Calculated properties

Compound, Space group, Case, Theory, Remark, Result, observed
reaction Al(CH3CH(CH2)CH3)* → Al* + CH3CH(CH2)CH3* on Al-terminated θ-CuAl2(001), -, -, optB88-vdW//rev-vdW-DF2, this method puts whole depositions too far uphill, Δ_rE for separately adsorbed species -0.22 eV, -
gas-phase reaction Al(CH3)2Cp → Al(CH3)Cp + CH3, -, -, optB88-vdW//PBE0-D3(BJ), not checked against measurements, "heat of reaction, ΔH, at 298 K 303.2 kJ/mol", -
"fluorinated MgO(111), with 13.1 bridging F per nm²", -, surface O atom (bonded to 6 Mg; 2.2 Å below the surface's top heavy atom; one of 12 alike), r2SCAN on r2SCAN+rVV10 geometries, -, ground-state Bader charge of O -1.66 e; atoms-in-molecules (AIM) charge on O with the core vacancy present and its charge counted -0.93 e, -
melt-quenched amorphous InGaZnO4 (quench rate 3 K/ps), -, "Ga atom (bonded to 4 O at 1.83 to 1.86 Å) (the higher in coupling of 2 such), defect-free, melt-quenched sample 7", r2SCAN, such values missed their lab check; a learned potential made the glass, nuclear quadrupole coupling constant C_Q of ⁷¹Ga 12.8 MHz; electric-field-gradient (EFG) asymmetry η 0.34, -
clean InAs(110), -, "reaction Al(CH3)3(g) → Al(CH3)2* + CH3* (dissociative adsorption; Al(CH3)2 goes to the As atom and CH3 to the In atom) at two bonded surface atoms (bare In and bare As), 1.57 nm² cell", transition-state theory on RPBE//r2SCAN+rVV10, r2SCAN+rVV10 missed its lab check on barriers, "base-10 logarithm of the per-site rate (s⁻¹, per free site) of barrier crossing from the gas at 1 Torr and 400 °C -2.8; base-10 logarithm of the per-site rate (s⁻¹, per free site) of barrier crossing from the gas at 1 Torr and 550 °C -2.2; base-10 logarithm of the per-site rate (s⁻¹, per free site) of barrier crossing from the gas at 1 Torr and 700 °C -1.8", -
MnP-type NiSi, -, substitutional Ag impurity at the Ni site (AgNi), PBEsol, not checked against measurements, "change in defect formation energy at -1.5% volumetric strain under hydrostatic deformation 152 meV; change in defect formation energy at +1.5% volumetric strain under hydrostatic deformation -147 meV; strain-induced change in formation energy, (001) biaxial strain of -2% 246 meV; strain-induced change in formation energy, (001) biaxial strain of +2% -224 meV; ΔE^f (σ ∥ [100], ε = -1%) 37 meV; ΔE^f (σ ∥ [100], ε = +1%) -36 meV", -
Ti-doped polar orthorhombic ZrO2 (Pca2₁) with Ti on 6.25% of cation sites, -, "fully relaxed, single Zr30Ti2O64 SQS", HSE06 on r2SCAN+rVV10 geometries, not checked against measurements, computed E_g (counting any defect levels) 4.7 eV, -
β-phase Si3N4 (0001) surface with areal densities of 6.0 NH2/nm² and 6.0 NH/nm², -, "band of the rock of CH3 bonded to C (the lower in wavenumber of 2 such; 2 modes per cell) at the reacting site after the step N-H* + Hf(MeCp)2Me(OMe) → N-Hf(MeCp)2(OMe)* + CH4, cell area 1.5 nm²", PBEsol, not checked against measurements; the product may have lower forms, out-of-plane IR intensity per cell 0.4 km/mol, -
amorphous Ga-Zn-O with Ga:Zn = 1:2, -, "O atom (bonded to 1 Ga and 2 Zn; 2.85 Å from the defect) at an O vacancy holding two H (charge +2; as one H on metal and a hydroxyl; the missing O was bonded to 2 Ga and 1 Zn; nearest metals Ga at 1.8 Å, Ga at 1.9 Å, Zn at 2.3 Å, Zn at 2.7 Å and Zn at 3.6 Å)", r2SCAN, such values missed their lab check; a learned potential made the glass, ¹⁷O quadrupolar coupling constant C_Q 5.69 MHz; electric-field-gradient (EFG) asymmetry η 0.53, -
wurtzite ZnO, P63mc, substitutional Pd impurity at the Zn site (PdZn), r2SCAN with HSE06 band edges, -, "zero-phonon transition energy for hole capture by the q = 0 defect 1.45 eV; relaxation energy E_rel (hole capture, initial charge 0) 0.67 eV; mean phonon energy E_ph for capture of a hole by the 0 charge state 38 meV; lower bound on the Huang–Rhys factor S for hole capture in charge state 0 17.7; classical barrier for nonradiative hole capture in charge state 0 0.22 eV; FWHM at 300 K of the luminescence from hole capture by a centre of charge 0 0.48 eV", -
"amorphous mixed oxide of indium, gallium and zinc in the atomic proportions 1:1:4", -, "O atom (bonded to 1 Ga and 2 Zn; 3.58 Å from the defect) at an O vacancy (charge 0; the missing O was bonded to 1 In and 3 Zn; nearest metals Zn at 1.5 Å, Zn at 1.7 Å, In at 1.9 Å, Zn at 2.5 Å and Zn at 3.6 Å)", HSE06 on r2SCAN geometries, "such values missed their lab check; a learned potential made the glass; the sign means little, as η is near 1", ¹⁷O quadrupolar coupling constant C_Q -4.87 MHz, -
wurtzite Al0.75Sc0.25N alloyed with Ga at 8.33% of the cation sites, -, "(0001) epitaxial film, +3% biaxial strain, alloy modeled by one Al32Sc12Ga4N48 SQS", r2SCAN, not checked against measurements, longitudinal sound velocity v_33^D 8.59 km/s, -
NbO, Pm-3m, -, RPBE//rev-vdW-DF2, not checked against measurements; has imaginary modes, E_f -1.8 eV atom⁻¹, formation enthalpy -406.95 kJ/mol
"CH3NH_ad → CH3N_ad + H_ad on IrSi (011) (Si-terminated, axes b < a < c)", -, -, rev-vdW-DF2, this method missed its lab check, barrier height from the adsorbed reactant to the transition state 1.44 eV, -
tetragonal SrTiO3, I4/mcm, "Al on Ti's site, charge 0, spin 1/2, about C1 symmetry, nucleus: O with 2 Ti at 1.95 to 2.01 Å and 2 Sr at 2.64 to 2.65 Å, 2.72 Å from the atom with the most spin", PBEsol on HSE06 geometries, this charge is never the stable one; some of the distortion may be the host's own, isotropic hyperfine parameter a for ¹⁷O -4.71 MHz; anisotropic ¹⁷O hyperfine coupling constant b (A∥ = a + 2b) -12.7 MHz; ¹⁷O quadrupolar coupling constant C_Q -1.23 MHz; Voronoi spin population of the atom 0.082 electrons, -
"amorphous mixed oxide of indium, gallium and zinc in the atomic proportions 2:1:2", -, "In atom (bonded to 5 O; 3.00 Å from the defect) at interstitial H (charge -1; as H on metal; nearest metals In at 1.8 Å, Zn at 1.8 Å, In at 3.0 Å, Zn at 3.1 Å and Zn at 3.2 Å)", r2SCAN, "such values missed their lab check, which had only other elements; a learned potential made the glass; usually not the lowest form at this charge", C_Q (e²qQ/h) of ¹¹⁵In -181 MHz; electric-field-gradient (EFG) asymmetry η 0.78, -
a single Co adatom on graphene, -, -, transition-state theory on PBEsol with r2SCAN+rVV10's prefactor, the same calculation in r2SCAN+rVV10 missed its lab check on barriers; the search for paths was incomplete; a saddle lies slightly off the traced path; functionals disagree on its spin, per-path rate constant for hopping in the lowest-barrier direction at 25 °C 46 s⁻¹; per-path rate constant for hopping in the lowest-barrier direction at 100 °C 7300 s⁻¹; per-path rate constant for hopping in the lowest-barrier direction at 250 °C 2.3e+06 s⁻¹; per-path rate constant for hopping in the lowest-barrier direction at 400 °C 5.7e+07 s⁻¹, -
reaction Al(CH3CH(CH2)CH3)3Cl* + Ti(N(CH3)2)2Cl* → Ti(CH3CH(CH2)CH3)(N(CH3)2)2Cl* + Al(CH3CH(CH2)CH3)2Cl* on Al-terminated Al3Ti(110), -, -, r2SCAN+rVV10//rev-vdW-DF2, "the same calculation in rev-vdW-DF2 missed its lab check; only an estimate, as no saddle converged", reaction barrier referenced to the separately adsorbed reactants 1.52 eV, -
interstitial O2 in amorphous In-Zn-O (In:Zn = 2:1), -, void-adjacent site whose q = 0 configuration is triplet O2 with neither O metal-bound, r2SCAN, "a learned potential made the glass; not checked against measurements, and a related check on crystals missed; one site in one model; in a larger cell the conduction band may take its electrons", effective U parameter (correlation energy) 0.88 eV, -
a-Al2O3 (7.2 OH/nm²), -, "reaction O-H* + MoCp2H2 → O-MoH2(C5H5)* + CpH (MoCp2H2 = bis(cyclopentadienyl)dihydridomolybdenum) at a full inhibitor layer of bis(dimethylamino)dimethylsilane (bound by SiMe2(NMe2)2 + H* → SiC4H12N* + C2H7N; 1.8 per nm²), 1.11 nm² supercell", r2SCAN+rVV10, one patch of a glass that a learned potential made; the slab has a lower form, "d_TS(H–C), reacting atoms 1.34 Å; d_TS(Mo–O), reacting atoms 1.98 Å; d_TS(O–H), reacting atoms 1.27 Å; shortest reacting Mo–C distance at the TS (of 5) 2.45 Å; reacting Mo-C distance at the transition state, longest of 5 3.67 Å", -
polar orthorhombic (Pca21) ZrO2 with Gd on 3.12% of the cation sites and Ta on 3.12% of the cation sites, -, "zero stress, single Zr30GdTaO64 SQS, single domain, axis 1 ∥ long axis, axis 3 ∥ P (fluorite reference)", r2SCAN+rVV10, not checked against measurements, elastic constant C11 366 GPa; elastic constant C22 383 GPa; elastic constant C33 367 GPa; elastic constant C23 125 GPa; elastic constant C13 108 GPa; elastic constant C12 143 GPa, -
bare Ru(0001) surface, -, "reaction Ru(EtCp)2 → Ru(EtCp)* + EtCp* (Ru(EtCp)2 = bis(ethylcyclopentadienyl)ruthenium), 1.01 nm² supercell", r2SCAN+rVV10, this method missed its lab check on barriers; a higher saddle may lie on the way; a structure isn't fully relaxed, transition-state energy relative to the separated reactants -0.88 eV, -
the aqueous reaction H3PO4 + In(OH)2(OGa(OH)2(H2O))(H2O) → P(O)(OH)2(OIn(OH)2(H2O)) + Ga(OH)3(H2O), -, "undissociated molecules at 1 mol/L in pure water, no explicit solvent", PBE0-D3(BJ)/SMD//B3LYP-D4, checked against only a few measurements, Gibbs free energy of reaction at 25 °C -9.1 kJ/mol, -
polar orthorhombic ZrO2 (space group 29) with cation-site In at 6.25% and compensating O vacancies on 1.56% of the O sublattice, -, "fully relaxed, single Zr30In2O63 SQS", HSE06, not checked against measurements, bulk modulus (Voigt–Reuss–Hill average) 205 GPa; shear modulus (Voigt–Reuss–Hill average) 100 GPa, -
Ru2Al3, I4/mmm, "O bound to the Ru vacancy, O in 5-fold Al coordination", r2SCAN, not checked against measurements, "ZPE-uncorrected E_bind(O_i–vacancy) with attraction taken as positive 2.68 eV; E_b of interstitial O to the vacancy (with ZPE, E_b > 0 for attraction) 2.70 eV", -
wurtzite AlN alloyed with Ga at 16.7% of the cation sites, -, "unstressed single-domain crystal, disorder represented by a single Al40Ga8N48 quasirandom cell", LDA, the same calculation in r2SCAN+rVV10 missed its lab check, "piezoelectric coefficient d33 5.0 pm/V; piezoelectric coefficient d31 -2.2 pm/V; piezoelectric coefficient d15 -3.3 pm/V; d33,f piezo coefficient of a clamped thin film (c-axis direction) 3.77 pm/V", -
the reaction RhCp(CO)* → Rh(Cp)* + CO* on Al/Rh-terminated RhAl(110), -, -, r2SCAN+rVV10//rev-vdW-DF2, this method puts whole depositions too far uphill, Δ_rE for separately adsorbed species -0.06 eV, -
antipolar o-HfO2 (Pbca) with 12.5% of cation sites occupied by Gd and 12.5% by Nb, -, "fully relaxed, single Hf24Gd4Nb4O64 SQS", LDA, not checked against measurements, "energy difference from the polar Pca2_1 phase, E − E(Pca2_1) -13.2 meV per formula unit", -
"m-ZrO2 (001) slab in vacuum (P21/c, 6 cation layers)", -, "NH groups replacing surface oxygen one for one, 1 per 27 Å² on each face", r2SCAN+rVV10, the same calculation in HSE06 missed its lab check; sensitive to the arrangement of H; the k-mesh can miss a band edge, bulk-referenced ionization potential (average of the two surfaces) 6.65 eV, -
Re(0001) with its terrace covered by 5.7 Cl per nm², -, "etch step *ReCl4 + *Cl → ReCl5(g) (the Re is an adatom, and takes Cl from the terrace), 1.05 nm² surface cell", r2SCAN+rVV10, the open-shell product is less sure, ZPE correction to the reaction energy with products fully separated -0.03 eV, -
the gas-phase dissociation Co(allyl)(CO)⁺ → Co(CO)⁺ + allyl, -, -, ωB97M-V//ωB97X-D3(BJ), "not checked against measurements; unsure, as CCSD(T) disagrees; spin-contaminated", dissociation energy D_0 2.49 eV, -
aqueous equilibrium [SiO2F2]²⁻ + HF + H2O ⇌ [SiF3(OH)3]²⁻, -, -, r2SCAN-D4/SMD//B3LYP-D4 with no outer waters, "not checked against measurements, and ωB97M-V/SMD's mean absolute error on binding constants is 8.1 log units", log10(K_eq) at T = 25 °C 12.2, -